Calculations on orthorhombic PbBaO3 (-0.5% [100] uniaxial strain) with PET-OMat-S+D3(BJ) (machine-learned potential) yield an E(ε) − E(0) of 0.193 meV/atom and an applied uniaxial stress (σ > 0 for tension) of -0.752 GPa. With GGA-PBE, we obtain for ordered Hf0.5Zr0.5N [P4/nmm] (+2% biaxial strain parallel to (001)) (remark: doubtful) an E(ε) − E(0) of 16.39 meV/atom. Calculations on Cr2ZrTiN4 [Pmm2] (+1% uniaxial strain along [010]) with MACE-MPA-0 (machine-learned potential) yield an E(ε) − E(0) of 0.939 meV/atom and an applied uniaxial stress (σ > 0 for tension) of 3.053 GPa. With rigid-ion Morse (force field), we obtain for Ti3SrBa2O9 [Cmmm] (+2.4% [100] uniaxial strain) an E(ε) − E(0) of 5.076 meV/atom and an applied uniaxial stress (σ > 0 for tension) of 5.302 GPa. With GGA-PBEsol, we obtain for a two-dimensional (2D) nanosheet of ordered AlSe0.5S0.5 (in-plane εxx = εyy = +2%) an E(ε) − E(0) of 6.850 meV/atom and a mean in-plane 2D stress (positive = tensile) of 1.870 N/m. With PET-MAD-S 1.6 (machine-learned potential), we obtain for rutile SnO2 (+3% biaxial strain parallel to (001)) an E(ε) − E(0) of 19.83 meV/atom and a mean in-plane stress σ∥ (positive = tensile) of 8.284 GPa. With MACE-MPA-0 (machine-learned potential), we obtain for Nb2Zr3O10 [C2/m] (-1.6% [100] uniaxial strain) an E(ε) − E(0) of 1.216 meV/atom and an applied uniaxial stress (σ > 0 for tension) of -2.188 GPa. With GGA-PBEsol, we obtain for insoluble anhydrite (CaSO4) (+0.8% [100] uniaxial strain) an E(ε) − E(0) of 0.149 meV/atom and an applied uniaxial stress (σ > 0 for tension) of 0.916 GPa. With GFN1-xTB (tight binding), we obtain for Ni2CoSi6 [Immm] (-1.5% biaxial strain parallel to (001)) an E(ε) − E(0) of 2.824 meV/atom and a mean in-plane stress σ∥ (positive = tensile) of -2.330 GPa. With MACE-MPA-0 (machine-learned potential), we obtain for InGaZnO4 [R3m] (-1% biaxial strain in the (0001) plane) an E(ε) − E(0) of 1.885 meV/atom and a mean in-plane stress σ∥ (positive = tensile) of -2.513 GPa. Calculations on Ge2Sb2S5 [Cm] (+1.6% [001] uniaxial strain, lateral dimensions fixed) with PET-OMAD-S (machine-learned potential) yield an E(ε) − E(0) of 1.353 meV/atom and an applied uniaxial stress (σ > 0 for tension) of 1.069 GPa. Calculations on LaY3O6 [Cm] (+1.6% uniaxial strain along [001]) with GGA-PBEsol yield an E(ε) − E(0) of 0.608 meV/atom and an applied uniaxial stress (σ > 0 for tension) of 0.951 GPa. With MACE-MPA-0 (machine-learned potential), we obtain for FeCo [P-3m1] (-1.5% biaxial strain parallel to (10-10)) an E(ε) − E(0) of 2.779 meV/atom and a mean in-plane stress σ∥ (positive = tensile) of -2.660 GPa. Calculations on SnBi [Fm-3m] (+2% [110] uniaxial strain) with GGA-PBE yield an E(ε) − E(0) of 0.903 meV/atom and an applied uniaxial stress (σ > 0 for tension) of 0.510 GPa. Calculations on ordered Sn0.25Ge0.125Si0.625 [Cm] (-2% [100] uniaxial strain) with GGA-PBE yield an E(ε) − E(0) of 3.356 meV/atom and an applied uniaxial stress (σ > 0 for tension) of -2.207 GPa. Calculations on NiPdPtFe [P2/m] (+3% [100] uniaxial strain) with PET-OMat-S (machine-learned potential) yield an E(ε) − E(0) of 9.764 meV/atom and an applied uniaxial stress (σ > 0 for tension) of 7.918 GPa.